Computed values

According to harmonic transition-state theory on RPBE//rev-vdW-DF2, SiH4* → SiH3* + H* on Mo(110) already carrying 6.2 × 10¹⁴ I adatoms/cm² (simulation cell of 1.12 nm² in the surface plane) (remark: the layer rearranges into a higher form than its reference, and a lower one may exist; it may split as it lands; the saddle is mainly another motion than the bond's breaking; the reactant is unbound in this method, so this means little) has a log10(k1/s⁻¹), forward step, T = 200 °C of 11.6, a log10(k1/s⁻¹), forward step, T = 300 °C of 12.1 and a log10(k1/s⁻¹), forward step, T = 400 °C of 12.5.
At the PBEsol level, the band of the Ge-H stretch of GeH bonded to three Si (one mode per cell) at the reacting site before the step Cl* + H* → HCl(g) (at two neighbouring top atoms (Ge-Cl and Ge-H)) on otherwise H-covered Si(111) (1.2 nm² cell) shows a harmonic frequency of 2020 cm⁻¹.
According to PBE0-D3(BJ) on r2SCAN+rVV10 geometries, one triplet O2 molecule in non-crystalline TiO2 (closest guest–host pair O···Ti at 2.16 Å, in one cell's bottleneck centred 1.35 Å from the nearest atom of the glass without the guest) (remark: not checked against measurements; a learned potential made the glass; bonds of the glass change; the search can miss sites where the gas takes an electron or reacts; what the saddle joins is unconfirmed; the gas is partly an ion, which semilocal DFT favours; some of the gas's spin passes to the glass; the barrier is only a lower bound for its path; a lower path may be missing; the top is approximate, as no saddle converged) has an overall permeation barrier along the optimal minimum-energy path (MEP) through the glass, referenced to the isolated gas species of 3.95 eV and a percolation barrier for diffusion through the glass, measured from the deepest site of 3.26 eV.
According to r2SCAN+rVV10, initially bare α-Al2O3(1-102), after replacing 4.1 O per nm² by 2 F each (1.22 nm² cell) (remark: a rebuilt layer, which a real surface needn't reach) has a mean Bader charge before modification of surface Al bonded to 1 F of the added atoms of 2.58 e, a q_Al from Bader analysis, averaged over surface Al with 1 bonded added F, after modification of 2.60 e, a mean Al–O back-bond length before modification, for back bonds that stay intact, surface Al bonded to 1 of the added F of 1.901 Å and an avg. Al-O back bond length, modified surface, intact bonds, surface Al with 1 added F of 1.901 Å.
At the r2SCAN ΔSCF on r2SCAN+rVV10 geometries level, a C atom (in C6H18N3Sn; bonded to 3 H and N; one of 6 alike) of reacted Sn(NMe2)4 (split into C6H18N3Sn (on Ge and Si) and C2H6N (on Si)) on bare Si0.5Ge0.5(100), with buckled dimers (p(2×2)) (coverage 0.82 per nm²) (remark: its lab check passed, but had no case like this; one random arrangement of the alloy; other products may be lower) shows a binding energy Eb of the carbon 1s level with respect to the vacuum level of the surface without adsorbates (calibrated to one measured line) of 290.46 eV.
At the r2SCAN with HSE06 band edges level, Nb on Al's site in InAlP2 (P-4m2) shows a ZPL of the conduction-band-to-defect transition (initial charge state +1) of 1.39 eV, a lattice relaxation energy for electron capture by the +1 charge state of 0.13 eV, a mean phonon energy Eph for capture of an electron by the +1 charge state of 35 meV, a lower bound on the HR factor for electron capture at charge +1 of 3.9, a classical barrier for nonradiative electron capture in the +1 charge state of 2.91 eV and a photoluminescence linewidth at 300 K for recombination of a conduction-band electron with the defect in charge state +1 of 0.21 eV.
At the RPBE//rev-vdW-DF2 level, Al(N(CH3)2)F2 adsorbed at the Al termination of D0₂₃ ZrAl3(110) (remark: the same calculation in rev-vdW-DF2 missed its lab check on binding energies) shows a ΔG_ads (harmonic approximation, 200 °C, 10 Pa) of -0.25 eV, a ΔG_ads (harmonic approximation, 300 °C, 10 Pa) of 0.03 eV and a ΔG_ads (harmonic approximation, 400 °C, 10 Pa) of 0.31 eV.
At the r²SCAN level, an O atom (bonded to 3 In and 1 Ga; 2.95 Å from the defect) at an O vacancy holding two H (charge 0; as two H on metals; the missing O was bonded to 3 In and 1 Ga; nearest metals In at 2.1 Å, Ga at 2.2 Å, In at 2.4 Å, In at 2.4 Å and Ga at 3.7 Å) in amorphous phase of In-Ga-Zn-O with 3:2:1 cation stoichiometry (remark: not checked against measurements; a learned potential made the glass; with the core hole its sign may differ) shows an O 1s binding energy shift in the initial-state approximation, relative to the O mean in the pristine film of 0.14 eV and an O 1s binding energy shift in the initial-state approximation, relative to the same atom without the defect of -0.22 eV.